DFT results

formula; space group; case; functional; volume [Å³/atom]
In1 Sb2 Zn2; I4/mmm, tetragonal; -2.4% (110) biaxial strain; vdW-DF3-opt1; 24